Simulation summary

PBEsol on HSE06 geometries gives the point defect Pd_Sn in rutile SnO₂ (charge -1, spin 1/2, about C2h symmetry, nucleus: Sn with 6 O at 1.99 to 2.08 Å, 3.72 Å from the atom with the most spin, mean of 2 alike) (remark: rough, as it's sensitive to the k-mesh; the isotropic part lacks core polarization) an isotropic ¹¹⁹Sn hyperfine coupling a of -16.1 MHz and an axial ¹¹⁹Sn hyperfine coupling b (A∥ = a + 2b) of -6.55 MHz.